Computed values

Formula & Space group & Method & Result \\
\hline
Ca$_2$TiWO$_6$ & P2$_1$/c & r2SCAN+U & electrons per atom (filled shells, Ti 3d) 2.0; band centre from the valence band top (filled shells, Ti 3d) -5.19 eV; electrons per atom (filled shells, W 5d) 3.6; band centre from the valence band top (filled shells, W 5d) -4.44 eV; electrons per atom (filled shells, O 2p) 5.1; band centre from the valence band top (filled shells, O 2p) -4.50 eV \\
La$_3$Co$_2$Ge$_7$ & Cmmm & DFT (r2SCAN) & electrons per atom (filled shells, La 5d) 2.3; band centre from the Fermi level (filled shells, La 5d) -2.87 eV; electrons per atom (filled shells, La 4f) 0.2; band centre from the Fermi level (filled shells, La 4f) -1.62 eV; electrons per atom (filled shells, Co 3d) 8.0; band centre from the Fermi level (filled shells, Co 3d) -1.78 eV \\
Nb$_4$P$_2$S$_{21}$ & C2 & r2SCAN+rVV10 & electrons per atom (filled shells, Nb 4d) 4.0; band centre from the valence band top (filled shells, Nb 4d) -3.12 eV; electrons per atom (filled shells, P 3p) 2.8; electrons per atom (filled shells, S 3p) 4.3; band centre from the valence band top (filled shells, S 3p) -3.72 eV \\
La6Rh2IrN & R3 & DFT (r2SCAN) & electrons per atom (filled shells, Ir 5d) 8.0; band centre from the Fermi level (filled shells, Ir 5d) -2.64 eV; electrons per atom (filled shells, N 2p) 4.0; band centre from the Fermi level (filled shells, N 2p) -2.77 eV \\
LaMg$_5$Ni & Cmcm & DFT (r2SCAN) & electrons per atom (filled shells, La 5d) 3.2; band centre from the Fermi level (filled shells, La 5d) -1.68 eV; electrons per atom (filled shells, La 4f) 0.2; band centre from the Fermi level (filled shells, La 4f) -1.22 eV; electrons per atom (filled shells, Ni 3d) 9.0; band centre from the Fermi level (filled shells, Ni 3d) -1.64 eV \\
Co$_3$TeO$_8$ & R$\bar{3}$m & r2SCAN+U+rVV10 & electrons per atom (filled shells, O 2p) 4.9; band centre from the Fermi level (filled shells, O 2p) -3.80 eV \\
Tl$_3$Ce$_2$CrSe$_6$ & C2/m & r2SCAN+rVV10 & electrons per atom (filled shells, Tl 6s) 1.9; band centre from the Fermi level (filled shells, Tl 6s) -5.31 eV; electrons per atom (filled shells, Tl 6p) 1.0; electrons per atom (filled shells, Ce 5d) 1.8; electrons per atom (filled shells, Ce 4f) 1.2; band centre from the Fermi level (filled shells, Ce 4f) -0.29 eV \\
Sc$_5$Sb$_2$As & Pnma & DFT (r2SCAN) & electrons per atom (filled shells, Sc 3d) 1.9; band centre from the Fermi level (filled shells, Sc 3d) -1.76 eV; electrons per atom (filled shells, Sb 5s) 1.5; band centre from the Fermi level (filled shells, Sb 5s) -10.13 eV; electrons per atom (filled shells, Sb 5p) 4.0; band centre from the Fermi level (filled shells, Sb 5p) -3.35 eV \\
BaNi$_3$P$_3$ & Pm$\bar{3}$n & DFT (r2SCAN) & electrons per atom (filled shells, Ba 5p) 6.0; band centre from the Fermi level (filled shells, Ba 5p) -12.96 eV; electrons per atom (filled shells, Ni 3d) 8.8; band centre from the Fermi level (filled shells, Ni 3d) -2.36 eV; electrons per atom (filled shells, P 3p) 4.0; band centre from the Fermi level (filled shells, P 3p) -3.70 eV \\
BiSc$_4$Te$_2$Se & P2/m & DFT (r2SCAN) & electrons per atom (filled shells, Te 5s) 1.7; band centre from the Fermi level (filled shells, Te 5s) -12.59 eV; electrons per atom (filled shells, Te 5p) 4.7; band centre from the Fermi level (filled shells, Te 5p) -4.22 eV; electrons per atom (filled shells, Se 4p) 4.7; band centre from the Fermi level (filled shells, Se 4p) -5.32 eV \\
ScRuGa & P$\bar{6}$2m & DFT (r2SCAN) & electrons per atom (filled shells, Ga 4p) 2.3; band centre from the Fermi level (filled shells, Ga 4p) -2.58 eV \\
La$_2$Y$_2$CBi$_2$ & I4/mmm & r2SCAN+rVV10 & electrons per atom (filled shells, Bi 6s) 1.6; band centre from the Fermi level (filled shells, Bi 6s) -11.34 eV; electrons per atom (filled shells, Bi 6p) 3.7; band centre from the Fermi level (filled shells, Bi 6p) -2.90 eV \\
Ba$_3$Pd$_2$Sb$_3$ & Cmcm & r2SCAN+rVV10 & electrons per atom (filled shells, Sb 5p) 4.2; band centre from the Fermi level (filled shells, Sb 5p) -2.18 eV \\
BiPtTe & Pmn2$_1$ & r2SCAN+rVV10 & electrons per atom (filled shells, Bi 6s) 1.9; band centre from the Fermi level (filled shells, Bi 6s) -11.32 eV; electrons per atom (filled shells, Bi 6p) 3.0; band centre from the Fermi level (filled shells, Bi 6p) -3.68 eV; electrons per atom (filled shells, Pt 5d) 9.0; band centre from the Fermi level (filled shells, Pt 5d) -3.85 eV \\
ZrV$_4$S$_8$ & P6$_3$/mmc & DFT (r2SCAN) & electrons per atom (filled shells, Zr 4d) 2.6; electrons per atom (filled shells, V 3d) 3.9; band centre from the valence band top (filled shells, V 3d) -2.39 eV; electrons per atom (filled shells, S 3p) 4.5; band centre from the valence band top (filled shells, S 3p) -3.99 eV \\
C2H8N4O4S2 & P-1 & r2SCAN+rVV10 & electrons per atom (filled shells, C 2p) 1.8; band centre from the valence band top (filled shells, C 2p) -6.78 eV; electrons per atom (filled shells, H 1s) 0.4; band centre from the valence band top (filled shells, H 1s) -8.55 eV; electrons per atom (filled shells, O 2p) 4.9; band centre from the valence band top (filled shells, O 2p) -4.42 eV \\
C$_6$H$_4$N$_4$S & Pbcn & r2SCAN+rVV10 & electrons per atom (filled shells, S 3p) 3.6; band centre from the valence band top (filled shells, S 3p) -4.51 eV \\
K$_3$Nd(PO$_4$)$_2$ & P2$_1$/m & DFT (r2SCAN) & electrons per atom (filled shells, O 2p) 5.1; band centre from the valence band top (filled shells, O 2p) -2.42 eV \\
ZrNi$_2$Sn$_2$ & P4/nmm & DFT (r2SCAN) & electrons per atom (filled shells, Zr 4d) 3.0; band centre from the Fermi level (filled shells, Zr 4d) -2.06 eV; electrons per atom (filled shells, Ni 3d) 9.0; band centre from the Fermi level (filled shells, Ni 3d) -2.05 eV; electrons per atom (filled shells, Sn 5s) 1.4; band centre from the Fermi level (filled shells, Sn 5s) -8.33 eV \\
Rb$_2$PtAs$_2$S$_6$ & P$\bar{3}$ & r2SCAN+rVV10 & electrons per atom (filled shells, As 4p) 2.8; electrons per atom (filled shells, S 3p) 4.6; band centre from the valence band top (filled shells, S 3p) -2.84 eV \\
C8H18Cl2N6O4Pt & P-1 & r2SCAN+rVV10 & electrons per atom (filled shells, N 2p) 3.6; band centre from the valence band top (filled shells, N 2p) -5.68 eV; electrons per atom (filled shells, H 1s) 0.5; band centre from the valence band top (filled shells, H 1s) -6.63 eV; electrons per atom (filled shells, Cl 3p) 5.5; band centre from the valence band top (filled shells, Cl 3p) -2.59 eV \\
K$_3$BiAs$_6$Se$_{12}$ & P$\bar{3}$ & r2SCAN+rVV10 & electrons per atom (filled shells, K 3p) 6.0; band centre from the valence band top (filled shells, K 3p) -13.51 eV; electrons per atom (filled shells, Bi 6s) 2.0; band centre from the valence band top (filled shells, Bi 6s) -10.11 eV; electrons per atom (filled shells, Bi 6p) 2.3; electrons per atom (filled shells, As 4s) 1.8 \\
KRh$_2$In$_9$ & P6/mmm & DFT (r2SCAN) & electrons per atom (filled shells, K 3p) 6.0; band centre from the Fermi level (filled shells, K 3p) -15.31 eV; electrons per atom (filled shells, Rh 4d) 8.4; band centre from the Fermi level (filled shells, Rh 4d) -2.66 eV; electrons per atom (filled shells, In 5s) 1.1; band centre from the Fermi level (filled shells, In 5s) -5.50 eV \\
YBiO$_3$ & C2/m & DFT (r2SCAN) & electrons per atom (filled shells, O 2p) 5.0; band centre from the valence band top (filled shells, O 2p) -2.32 eV \\
La$_6$As$_2$P$_3$S & C2/m & r2SCAN+rVV10 & electrons per atom (filled shells, La 5d) 1.9; electrons per atom (filled shells, La 4f) 0.2; band centre from the Fermi level (filled shells, La 4f) -2.01 eV; electrons per atom (filled shells, As 4s) 1.5; band centre from the Fermi level (filled shells, As 4s) -10.14 eV; electrons per atom (filled shells, As 4p) 3.8 \\
KAgHgSe$_2$ & C2/m & r2SCAN+rVV10 & electrons per atom (filled shells, Se 4p) 5.0; band centre from the valence band top (filled shells, Se 4p) -2.46 eV \\
CH6BeBr3P & Pc & r2SCAN+rVV10 & electrons per atom (filled shells, C 2p) 3.5; electrons per atom (filled shells, P 3p) 2.9; electrons per atom (filled shells, H 1s) 0.8; band centre from the valence band top (filled shells, H 1s) -5.37 eV; electrons per atom (filled shells, Br 4p) 5.4; band centre from the valence band top (filled shells, Br 4p) -1.17 eV \\
Na$_2$CoFeF$_8$ & Cmmm & r2SCAN+U & electrons per atom (filled shells, Co 3d) 6.6; band centre from the valence band top (filled shells, Co 3d) -4.78 eV; electrons per atom (filled shells, Fe 3d) 5.5; band centre from the valence band top (filled shells, Fe 3d) -5.41 eV; electrons per atom (filled shells, F 2p) 5.7; band centre from the valence band top (filled shells, F 2p) -2.41 eV \\
YPdIn$_6$ & P4/mmm & DFT (r2SCAN) & electrons per atom (filled shells, In 5p) 2.1; band centre from the Fermi level (filled shells, In 5p) -3.59 eV \\
Ca3PtAl3Ge2 & P-62m & DFT (r2SCAN) & electrons per atom (filled shells, Ge 4p) 3.6; band centre from the Fermi level (filled shells, Ge 4p) -1.90 eV \\
C$_9$H$_3$N$_3$ & P2$_1$ & r2SCAN+rVV10 & electrons per atom (filled shells, C 2p) 2.7; band centre from the valence band top (filled shells, C 2p) -4.34 eV; electrons per atom (filled shells, H 1s) 0.7; band centre from the valence band top (filled shells, H 1s) -5.36 eV; electrons per atom (filled shells, N 2p) 3.5; band centre from the valence band top (filled shells, N 2p) -2.18 eV \\
Sn$_3$WO$_6$ & C2/c & r2SCAN+rVV10 & electrons per atom (filled shells, O 2p) 4.9; band centre from the valence band top (filled shells, O 2p) -3.84 eV \\